Calculated properties

- Rh(acac)(CO)2 adsorbed on Rh(111) precovered with 5.1 O per nm², 1.57 nm² cell, acac: acetylacetonate: rev-vdW-DF2 shortest Rh(adsorbate)–Rh(surface) bond length 2.54 Å, d(C_ads–Rh_surf), shortest 1.96 Å, largest C-C bond length inside the adsorbate 1.50 Å, longest Rh-O bond length in the adsorbate 2.11 Å, longest C-O bond length in the adsorbate 1.27 Å, longest Rh-C bond length in the adsorbate 2.04 Å
- Rh(C$_2$H$_5$)F$_2$ on Al/Rh-terminated RhAl(110): rev-vdW-DF2 shortest Rh(adsorbate)–Rh(surface) bond length 2.62 Å, d(Rh_ads–Al_surf), shortest 2.82 Å, d(F_ads–Al_surf), shortest 1.81 Å, Rh–C bond distance in the adsorbate 2.03 Å, C–C bond length in the adsorbate 1.51 Å, Rh–F bond distance in the adsorbate 2.07 Å